Calculations on TiWRe2 (Fm-3m) with DFT (LDA) yield a net magnetic moment of 0.00 μB/atom.
Calculations on La3ScO (Pm-3m) with r2SCAN+rVV10 yield a formation energy of -1.25 eV/atom.
With revTPSS, we obtain for IrZn$_{15}$ (P$\bar{6}$m2, #187) a density of 8.97 g/cm³ and a states at Fermi level of 0.22 per eV per atom.
Calculations on the (11-1) surface of Nb5C2 (C2/c) with DFT (LDA) yield a surface energy of 2.87 J/m2.
Calculations on Ho$_{2}$ZnS$_{4}$ (Pnma, #62) with DFT (r2SCAN) yield a shear modulus of 31 GPa and a Young's modulus of 82 GPa.
Calculations on the neutral Vac$_{\mathrm{Ti}}$ defect in Sc$_{2}$TiRe$_{3}$ (R$\bar{3}$m, #166) with DFT (r2SCAN) yield a change of the net moment by a vacancy of 0.00 μB.
Calculations on the (22$\bar{3}$) face of AgGaTeSe (Cc, #9) with r2SCAN+rVV10 yield a surface energy of 0.47 J/m2.
With r2SCAN+rVV10, we obtain for 2H-tantalum diselenide (P6$_{3}$/mmc, #194) a largest atomic moment of 0.40 μB, a magnetisation of 0.00 T and a lead of parallel spins over the best other order of -23 meV per magnetic atom.
With optB86b-vdW, we obtain for Pb3(BO3)2 (C2/m) a calculated band gap of 2.70 eV.
Calculations on double perovskite Ba$_{2}$NiOsO$_{6}$ with DFT (r2SCAN) yield a density of 7.93 g/cm³, an energy above competing phases of -16 meV/atom, a cohesive energy of 5.45 eV/atom and a states at Fermi level of 0.62 per eV per atom.
Calculations on Mg6NiO8 (Fm-3m) with DFT (r2SCAN) yield a density of 3.82 g/cm³, an energy above competing phases of -39 meV/atom and a cohesive energy of 5.11 eV/atom.
Calculations on Ti2VC3 (P-3m1) with r2SCAN, quasi-harmonic to first order yield a mean linear thermal expansion at 300 K by r2SCAN of 6.6 10⁻⁶/K, a mean linear thermal expansion from 300 to 1000 K by r2SCAN of 8.2 10⁻⁶/K, a mean Grüneisen parameter at 300 K by r2SCAN of 1.82 and a thermal pressure coefficient at 300 K by r2SCAN of 5.42 MPa/K.